Simulation summary

[r2SCAN+rVV10] clean c-TaN(100), distorted, reaction Hf(NMe2)4 → C8H23HfN4* + H* (by C-H scission, on the surface's metal atoms; Hf(NMe2)4 = tetrakis(dimethylamido)hafnium) at a full inhibitor layer of bis(dimethylamino)dimethylsilane (bound by SiMe2(NMe2)2 → SiC4H12N* + C2H6N*; 1.3 per nm²), 1.54 nm² supercell (remark: its electronic state is in doubt; the ideal slab's distortion is peculiar to this cell): atoms-in-molecules (AIM) charge of the reacting Ta atom at the transition state = 1.99 e, atoms-in-molecules (AIM) charge of the reacting C atom at the transition state = 0.35 e, atoms-in-molecules (AIM) charge of the reacting H atom at the transition state = -0.41 e